DFT results

crystal & symmetry & system & method & volume [Å³ per atom] \\
\hline
Fe3Al & Fm-3m & at 5 GPa & GGA-PBEsol & 11 \\
CuVSSe & Pmm2 & +0.5% biaxial strain in the (001) plane & PET-OMat-S (machine-learned potential) & 21 \\
B2NAs & P-6m2 & - & rev-vdW-DF2 & 13 \\
SrPbRu2O6 & P4/mmm & - & SevenNet-0 (machine-learned potential) & 13 \\